Calculated properties

With harmonic transition-state theory on rev-vdW-DF2, we obtain for the reaction Rh(CH2CHCHCH2)(Cp)* → Rh(CH2CHCCH2)(Cp)* + H* on Rh(111) precovered with 1.9 (Cp) per nm² (1.57 nm² cell) (remark: this method missed its lab check on clean surfaces' barriers; DFT didn't follow the whole path; may be too fast, as any rise to the separated fragments isn't counted) a log10 of the reactive sticking probability at 300 °C, assuming no blocking by the layer of 0.0.

Calculations on the reaction Ir(CH2CHCH2)(CO)3* → Ir(CH2CHCH2)(CO)2* + CO* on Ir(111) precovered with 5.6 NH per nm² (1.61 nm² cell) with harmonic transition-state theory on RPBE//rev-vdW-DF2 (remark: the layer has a lower arrangement that the search missed; the layer rearranges into a higher form than its reference, and a lower one may exist; the search may have missed a lower arrangement of the layer; may be too fast, as any rise to the separated fragments isn't counted) yield a log10 of the reactive sticking probability at 300 °C, assuming no blocking by the layer of -4.4.

Calculations on the reaction CH3CH2OH* → CH3CH2O* + H* on Ru(0001) precovered with 1.3 dmbd per nm² (1.59 nm² cell, dmbd: 2,3-dimethylbutadiene) with harmonic transition-state theory on RPBE//rev-vdW-DF2 (remark: any barrier to entering the layer is left out) yield a log10 of the reactive sticking probability at 300 °C, assuming no blocking by the layer of -10.5.

With harmonic transition-state theory on r2SCAN+rVV10//rev-vdW-DF2, we obtain for the dissociation of adsorbed CH3OH into adsorbed CH3O and H on C6H6-precovered Mo(321) (1.2 C6H6 per nm²) (surface cell area 1.67 nm²) (remark: the same calculation in rev-vdW-DF2 missed its lab check on clean surfaces' barriers; any barrier to entering the layer is left out) a log10 of the reactive sticking probability at 300 °C, assuming no blocking by the layer of 0.0.